According to HSE06 on r²SCAN geometries, a Zn atom (bonded to 4 O; 3.71 Å from the defect) at an O vacancy with one H 4.0 Å away (charge -1; as H on metal; the missing O was bonded to 2 In and 2 Zn; the metals nearest to the vacant site are In at 1.3 Å, In at 1.7 Å, In at 2.8 Å, Zn at 3.8 Å and Ga at 3.8 Å) in amorphous In-Ga-Zn-O (In:Ga:Zn = 3:1:2) (remark: such values missed their lab check; a learned potential made the glass; metals trap two of the electrons, and in HSE06 such forms are almost never as stable as charge +1) has a quadrupole coupling C_Q of ⁶⁷Zn of -30.8 MHz.

According to LAK on r²SCAN geometries, a Zn atom (bonded to 4 O; 2.44 Å from the defect) at an O vacancy (charge +2; the missing O was bonded to 1 Ga and 3 Zn; nearest metals Zn at 2.3 Å, Zn at 2.4 Å, Zn at 2.7 Å, Ga at 3.0 Å and Ga at 3.5 Å) in amorphous Ga-Zn oxide (Ga:Zn = 1:2) (remark: such values missed their lab check; a learned potential made the glass) has a quadrupole coupling C_Q of ⁶⁷Zn of 32.6 MHz.

According to r²SCAN, a Zn atom (bonded to 4 O; 3.43 Å from the defect) at an O vacancy with one H 2.1 Å away (charge -1; as H on metal; the missing O was bonded to 1 In and 3 Zn; the metals nearest to the vacant site are Zn at 1.6 Å, Zn at 1.9 Å, In at 2.0 Å, Zn at 2.7 Å and Zn at 3.3 Å) in amorphous In-Ga-Zn-O (In:Ga:Zn = 3:1:1) (remark: such values missed their lab check; a learned potential made the glass; it may ionize in a larger cell; metals trap two of the electrons, and in HSE06 such forms are almost never as stable as charge +1) has a quadrupole coupling C_Q of ⁶⁷Zn of 45.4 MHz and a field-gradient asymmetry η of 0.18.

According to LAK on r²SCAN geometries, a Zn atom (bonded to 4 O at 1.90 to 2.05 Å) (the higher in coupling of 2 such) in amorphous In-Ga-Zn-O (In:Ga:Zn = 1:1:2) (defect-free, quenched sample 7) (remark: such values missed their lab check; a learned potential made the glass) has a quadrupole coupling C_Q of ⁶⁷Zn of 20.6 MHz.

According to r²SCAN, a Zn atom (bonded to 4 O; 3.76 Å from the defect) at interstitial H (charge -1; as H on metal; nearest metals In at 1.8 Å, In at 1.9 Å, Zn at 3.0 Å, In at 3.2 Å and Ga at 3.2 Å) in amorphous In-Ga-Zn-O (In:Ga:Zn = 3:2:1) (remark: such values missed their lab check; a learned potential made the glass; usually not the lowest form at this charge; includes a lasting rearrangement of the glass) has a quadrupole coupling C_Q of ⁶⁷Zn of 43.4 MHz and a field-gradient asymmetry η of 0.49.

According to LAK on r²SCAN geometries, a Zn atom (bonded to 4 O; 2.83 Å from the defect) at an O vacancy holding one H (charge +1; as H on metal; the missing O was bonded to 2 In and 2 Zn; nearest metals Zn at 1.7 Å, In at 2.0 Å, In at 2.6 Å, Zn at 2.8 Å and Zn at 3.0 Å) in amorphous In-Ga-Zn-O (In:Ga:Zn = 5:1:6) (remark: such values missed their lab check; a learned potential made the glass) has a quadrupole coupling C_Q of ⁶⁷Zn of 44.3 MHz.

According to HSE06 on r²SCAN geometries, a Zn atom (bonded to 4 O; 3.24 Å from the defect) at an O vacancy holding one H (charge -1; as H on metal; the missing O was bonded to 1 Ga and 3 Zn; nearest metals Ga at 1.8 Å, Zn at 2.6 Å, Zn at 2.6 Å, Zn at 2.7 Å and Ga at 2.8 Å) in amorphous oxide of Ga and Zn in the atomic ratio 1:1 (remark: such values missed their lab check; a learned potential made the glass; metals trap two of the electrons; includes a lasting rearrangement of the glass; the sign means little, as η is near 1) has a quadrupole coupling C_Q of ⁶⁷Zn of -16.1 MHz.

According to HSE06 on r²SCAN geometries, a Zn atom (bonded to 4 O; 3.07 Å from the defect) at an O vacancy holding one H (charge -1; as H on metal; the missing O was bonded to 1 In, 1 Ga and 2 Zn; nearest metals Zn at 1.6 Å, Zn at 1.8 Å, Ga at 2.2 Å, In at 2.3 Å and Zn at 2.6 Å) in amorphous In-Ga-Zn-O (In:Ga:Zn = 1:3:6) (remark: such values missed their lab check; a learned potential made the glass; it may ionize in a larger cell; metals trap two of the electrons, and in HSE06 such forms are almost never as stable as charge +1) has a quadrupole coupling C_Q of ⁶⁷Zn of 14.2 MHz.